compound & space group & case & theory & remark & result \\
\hline
C2 N1 Zr3 & P$\bar{3}$m1 & (10$\bar{1}$0) slab, slab thickness = 5.7 Å & DFT (PBEsol) & - & surface energy 3.85 J/m2 \\
CaInClBr2 & Cmcm & neutral Br vacancy, 30-atom cell, from the pure elements & HSE06 hybrid DFT & doubtful: it includes the strain energy of another functional's geometry & formation energy 3.80 eV \\